DFT results

1. Ga-Zn-O in the amorphous phase (Ga:Zn at. ratio 1:2), O atom (bonded to 1 Ga and 2 Zn; 3.90 Å from the defect) at an O vacancy (charge 0; the missing O was bonded to 2 Ga and 1 Zn; nearest metals Ga at 1.6 Å, Ga at 1.6 Å, Zn at 2.9 Å, Zn at 3.4 Å and Zn at 3.4 Å): DFT-r2SCAN (remark: such values missed their lab check; a learned potential made the glass; includes a lasting rearrangement of the glass) ¹⁷O quadrupolar coupling constant C_Q 4.98 MHz, EFG asymmetry parameter η 0.05
2. low-density a-InGaZnO4 (ρ = 4.75 g/cm³), O atom (bonded to 2 In and 1 Zn; 3.27 Å from the defect) at interstitial H (charge +1; as a hydroxyl; nearest metals Ga at 2.4 Å, In at 2.7 Å, Zn at 2.9 Å, In at 2.9 Å and Zn at 3.2 Å): HSE06 on r2SCAN geometries (remark: such values missed their lab check; a learned potential made the glass; the sign means little, as η is near 1) ¹⁷O quadrupolar coupling constant C_Q -5.30 MHz
3. In-Zn-O in the amorphous phase (In:Zn at. ratio 1:3), O atom (bonded to 1 In and 3 Zn; 2.65 Å from the defect) at interstitial H (charge -1; as H on metal; nearest metals Zn at 1.7 Å, Zn at 1.8 Å, In at 2.7 Å, Zn at 2.7 Å and Zn at 2.9 Å): HSE06 on r2SCAN geometries (remark: such values missed their lab check; a learned potential made the glass; usually not the lowest form at this charge) ¹⁷O quadrupolar coupling constant C_Q 1.87 MHz
4. amorphous In-Ga-Zn oxide (In:Ga:Zn = 4:2:3), O atom (bonded to 3 In and 1 Ga; 3.70 Å from the defect) at an O vacancy (charge 0; the missing O was bonded to 2 In and 2 Zn; nearest metals In at 2.1 Å, Zn at 2.1 Å, Zn at 2.6 Å, In at 3.2 Å and In at 3.5 Å): DFT-r2SCAN (remark: such values missed their lab check; a learned potential made the glass; it may ionize in a larger cell; includes a lasting rearrangement of the glass; the sign means little, as η is near 1) ¹⁷O quadrupolar coupling constant C_Q -2.19 MHz, EFG asymmetry parameter η 0.97
5. amorphous In-Ga-Zn oxide (In:Ga:Zn = 1:3:2), O atom (neighbours Ga at 1.86 Å (which has 4 O), Ga at 1.88 Å (4 O), Zn at 1.95 Å (4 O); 2.41 Å from the defect) at an O vacancy holding one H (charge +1; as H on metal; the missing O was bonded to 2 In, 1 Ga and 1 Zn; nearest metals In at 2.1 Å, In at 2.2 Å, Ga at 2.2 Å, Zn at 2.6 Å and Zn at 3.6 Å): HSE06 on r2SCAN geometries (remark: such values missed their lab check; a learned potential made the glass) ¹⁷O quadrupolar coupling constant C_Q 5.69 MHz, EFG asymmetry parameter η 0.28
6. non-crystalline In–Ga–Zn oxide with [In]:[Ga]:[Zn] = 3:1:1, O atom (bonded to 2 In and 1 Ga at 1.90 to 2.15 Å), defect-free, melt-quenched sample 2: LAK on r2SCAN geometries (remark: such values missed their lab check; a learned potential made the glass) ¹⁷O quadrupolar coupling constant C_Q 5.20 MHz
7. non-crystalline In–Ga–Zn oxide with [In]:[Ga]:[Zn] = 1:4:1, O atom (bonded to 1 In and 2 Ga; 2.78 Å from the defect) at an O vacancy holding two H (charge 0; as two H on metals; the missing O was bonded to 1 In and 2 Ga; nearest metals Ga at 2.1 Å, Ga at 2.4 Å, In at 2.5 Å, Ga at 2.9 Å and Ga at 3.3 Å): HSE06 on r2SCAN geometries (remark: such values missed their lab check; a learned potential made the glass) ¹⁷O quadrupolar coupling constant C_Q 5.61 MHz
8. amorphous In-Ga-Zn oxide (In:Ga:Zn = 3:2:1), O atom (bonded to 2 In, 1 Ga and 1 Zn; 2.72 Å from the defect) at an O vacancy holding one H (charge +1; as H on metal; the missing O was bonded to 3 In and 1 Ga; nearest metals Ga at 2.1 Å, In at 2.2 Å, In at 2.3 Å, In at 2.6 Å and Zn at 3.6 Å): DFT-r2SCAN (remark: such values missed their lab check; a learned potential made the glass) ¹⁷O quadrupolar coupling constant C_Q -3.11 MHz, EFG asymmetry parameter η 0.37
9. Ga-Zn-O in the amorphous phase (Ga:Zn at. ratio 1:1), O atom (bonded to 2 Ga and 1 Zn; 3.28 Å from the defect) at an O vacancy holding one H (charge -1; as H on metal; the missing O was bonded to 3 Ga; nearest metals Ga at 1.8 Å, Ga at 1.9 Å, Ga at 2.3 Å, Zn at 3.1 Å and Zn at 3.2 Å): LAK on r2SCAN geometries (remark: such values missed their lab check; a learned potential made the glass; metals trap two of the electrons, and in HSE06 such forms are almost never as stable as charge +1) ¹⁷O quadrupolar coupling constant C_Q 4.37 MHz
10. non-crystalline In–Ga–Zn oxide with [In]:[Ga]:[Zn] = 2:1:1, O atom (bonded to 1 In, 1 Ga and 1 Zn; 2.46 Å from the defect) at interstitial H (charge -1; as H on metal; nearest metals Zn at 1.5 Å, Ga at 2.1 Å, In at 2.6 Å, In at 3.2 Å and Ga at 3.5 Å): LAK on r2SCAN geometries (remark: such values missed their lab check; a learned potential made the glass; usually not the lowest form at this charge) ¹⁷O quadrupolar coupling constant C_Q 3.75 MHz
11. amorphous Ga2O3, O atom (bonded to 3 Ga at 1.86 to 1.93 Å), defect-free, quenched sample 4: r2SCAN with semicore states (remark: such values missed their lab check; a learned potential made the glass) ¹⁷O quadrupolar coupling constant C_Q 5.81 MHz
12. non-crystalline In–Ga–Zn oxide with [In]:[Ga]:[Zn] = 2:1:3, O atom (bonded to 1 In, 1 Ga and 1 Zn; 3.01 Å from the defect) at an O vacancy holding two H (charge 0; as two H on metals; the missing O was bonded to 1 In and 2 Zn; nearest metals Zn at 2.2 Å, In at 2.2 Å, Zn at 2.4 Å, In at 2.9 Å and Zn at 3.2 Å): LAK on r2SCAN geometries (remark: such values missed their lab check; a learned potential made the glass) ¹⁷O quadrupolar coupling constant C_Q 4.65 MHz